Simulation summary

* a-Al₂O₃ with an OH site density of 7.2 sites/nm², reaction O-[C3H9Si]* + GaCl3 → O-GaCl2* + [C3H9Si]Cl at a full inhibitor layer of (dimethylamino)trimethylsilane (bound by SiMe3(NMe2) + H* → SiC3H9* + C2H7N; 2.7 per nm²), less one molecule per cell,, 1.11 nm² cell, gas at 10 Pa: transition-state theory on r²SCAN+rVV10 (remark: not checked against measurements; one patch of a glass that a learned potential made; the slab has a lower form; with estimated vibrations) log10 of the prefactor of the reaction from the adsorbed state in s⁻¹ at 250 °C 13.1, log10 of the rate constant from the adsorbed state in s⁻¹ at 250 °C -6.9
* a-Ta₂O₅ with an OH site density of 4.7 sites/nm², reaction O-H* + Ru(tmm)(CO)3 → O-Ru(CO)3(tmm·H)* (Ru(tmm)(CO)3 = tricarbonyl(trimethylenemethane)ruthenium) at a full inhibitor layer of (dimethylamino)trimethylsilane (bound by SiMe3(NMe2) + H* → SiC3H9* + C2H7N; 3.9 per nm²), less one molecule per cell,, 1.27 nm² cell, gas at 10 Pa: transition-state theory on r²SCAN+rVV10 (remark: not checked against measurements; one patch of a glass that a learned potential made; the slab has a lower form; with estimated vibrations) log10 of the prefactor of the reaction from the adsorbed state in s⁻¹ at 250 °C 12.9, log10 of the rate constant from the adsorbed state in s⁻¹ at 250 °C -3.6
* a-SiO₂ with an OH site density of 4.1 sites/nm², reaction O-[C3H9Si]* + MoOF4 → O-MoOF3* + [C3H9Si]F at a full inhibitor layer of (dimethylamino)trimethylsilane (bound by SiMe3(NMe2) + H* → SiC3H9* + C2H7N; 2.8 per nm²), less one molecule per cell,, 1.45 nm² cell, gas at 10 Pa: transition-state theory on r²SCAN+rVV10 (remark: not checked against measurements; one patch of a glass that a learned potential made; the slab has a lower form; with estimated vibrations) log10 of the prefactor of the reaction from the adsorbed state in s⁻¹ at 400 °C 13.2, log10 of the rate constant from the adsorbed state in s⁻¹ at 400 °C 1.2
* pristine Mo(110), reaction MoO2(acac)2 → C10H13MoO6* + H* (by C-H scission; MoO2(acac)2 = bis(acetylacetonato)dioxomolybdenum) at a full inhibitor layer of acetylacetone (enol) (bound by Hacac → C5H7O2* + ½ H2; 3.3 per nm²), 1.54 nm² cell, gas at 10 Pa: transition-state theory on r²SCAN+rVV10 (remark: not checked against measurements; an unconfirmed saddle; with estimated vibrations) log10 of the prefactor of the reaction from the adsorbed state in s⁻¹ at 250 °C 9.4, log10 of the rate constant from the adsorbed state in s⁻¹ at 250 °C -9.8
* pristine Ru(0001), reaction [CH3O3S]* + Ru(EtCp)2 → EtCp* + [CH3O3S]Ru(EtCp)* (Ru(EtCp)2 = bis(ethylcyclopentadienyl)ruthenium) at a full inhibitor layer of methanesulfonic acid (bound by MeSO3H → CH3SO3* + ½ H2; 5.7 per nm²), 1.57 nm² cell, gas at 10 Pa: transition-state theory on r²SCAN+rVV10 (remark: not checked against measurements; a surface atom is drawn up, over an unknown barrier; an inhibitor lifts off the surface, over an unknown barrier; from a constrained structure, not a true saddle; includes a rearrangement of the surface; with estimated vibrations) log10 of the prefactor of the reaction from the adsorbed state in s⁻¹ at 250 °C 12.8, log10 of the rate constant from the adsorbed state in s⁻¹ at 250 °C -61.7
* pristine W(110), reaction [C9H15N2]* + Hf(NMe2)4 → NMe2* + [C9H15N2]Hf(NMe2)3* (Hf(NMe2)4 = tetrakis(dimethylamido)hafnium) at a full inhibitor layer of 1,3-diisopropylimidazol-2-ylidene (bound by IiPr → C9H15N2* + ½ H2; 1.3 per nm²), 1.48 nm² cell, gas at 10 Pa: transition-state theory on r²SCAN+rVV10 (remark: not checked against measurements; from a constrained structure, not a true saddle; with estimated vibrations) log10 of the prefactor of the reaction from the adsorbed state in s⁻¹ at 250 °C 8.5, log10 of the rate constant from the adsorbed state in s⁻¹ at 250 °C -19.7
* pristine Cu(111), reaction [C11H19O2]* + Hf(NMe2)4 → NMe2* + [C11H19O2]Hf(NMe2)3* (Hf(NMe2)4 = tetrakis(dimethylamido)hafnium) at a full inhibitor layer of 2,2,6,6-tetramethyl-3,5-heptanedione (enol) (bound by Hthd → C11H19O2* + ½ H2; 1.3 per nm²), 1.48 nm² cell, gas at 10 Pa: transition-state theory on r²SCAN+rVV10 (remark: not checked against measurements; an unconfirmed saddle; with estimated vibrations) log10 of the prefactor of the reaction from the adsorbed state in s⁻¹ at 250 °C 9.9, log10 of the rate constant from the adsorbed state in s⁻¹ at 250 °C 12.0, log10(r_fwd / s⁻¹) per site at 250 °C, reverse reaction neglected 4.1
* hydroxylated monoclinic ZrO2(-111), with 4.5 bridging OH per nm², carrying the product of Mo(CO)6 → Mo(CO)5* + CO, reaction Mo(CO)5* + H2 → Mo(CO)4(H2)* + CO, 1.33 nm² cell, gas at 10 Pa: transition-state theory on r²SCAN+rVV10 (remark: not checked against measurements; the ligand could probably leave far faster unaided) log10 of the prefactor of the reaction from the adsorbed state in s⁻¹ at 250 °C 14.3, log10 of the rate constant from the adsorbed state in s⁻¹ at 250 °C 3.1